Calculated properties

Q: What does r²SCAN+rVV10 give for a fcc Al(110)/tetragonal TiH₂(101) stack?
A: The separation work is 1.59 J/m^2, the shortest nearest-neighbor distance across the interface is 1.84 Å and the CPD is 0.0733 eV.

Q: What does r²SCAN+rVV10 give for a fcc Al(110)/orthorhombic LaAsTe(001) stack (remark: this method failed a lab check: work of separation)?
A: The separation work is 1.02 J/m^2.